Simulation summary

Crystal & Symmetry & Case & Method & Result \\
\hline
orthorhombic AlCr (110) & Imma & 3.7 Å film & PBEsol & mean distance to the nearest neighbour 2.356 Å; distance between the film's outermost nuclei 3.009 Å; shortest distance between two atoms 2.166 Å \\
monoclinic S$_3$SeW$_2$ & P2$_1$/m & two-dimensional crystal, 1 layer & r²SCAN+D3(BJ) & mean distance to the nearest neighbour 2.425 Å; height between the outermost atoms 3.278 Å; lattice constant a 3.204 Å; lattice constant b 5.544 Å \\
GeS2 & Fdd2 & (010) surface, 20.7 Å film & HSE06 & mean distance to the nearest neighbour 2.225 Å; distance between the film's outermost nuclei 19.32 Å; shortest distance between two atoms 2.203 Å \\
Au$_2$Ni & - & (001) thin film, about 13 Å thick, with Ag for the outermost Au & PBEsol & mean distance to the nearest neighbour 2.552 Å; height between the outermost atoms 11.96 Å; distance from a replaced site to the nearest atom of the rest of the film 2.598 Å \\